Formula  Method  Remark  Thermodynamic threshold energy at 0 K [eV]
the gas-phase dissociative ionization e⁻ + SiMe3(NH2) → SiMe3 + NH2⁺ + 2 e⁻  B2GP-PLYP-D3(BJ)//ωB97X-D3(BJ)  not checked against measurements  15.66